First-principles data

Crystal & Symmetry & System & Functional & Remark & E_f [eV] \\
\hline
C49 TiSi2 & Cmcm, no. 63 & neutral Ti monovacancy, in the titanium-rich limit, using a cell of 30 atoms & MACE-MPA-0 (machine-learned potential) & - & 3.21 \\
monoclinic Cs3 I4 La3 Si2 & Cc, no. 9 & neutral I monovacancy (site 2 of 4), vs. pure elements, 24 atoms/cell & PET-OMat-S (machine-learned potential) & - & 3.49 \\
triclinic Ge1 Si5 Sn6 & P1, no. 1 & neutral Si monovacancy (site 1 of 5), vs. pure elements, 24 atoms/cell & PBEsol & doubtful & 0.85 \\
S2 W1 & - & neutral S monovacancy in a sheet, in the tungsten-rich limit, using a cell of 36 atoms & PBE & doubtful: it includes the strain energy of another functional's geometry & 1.45 \\